Calculated properties

Within r²SCAN, IrFe₅ (C2/m, No. 12) is found to have an average nearest-neighbor distance at the 14-coordinate Ir site of 2.703 Å.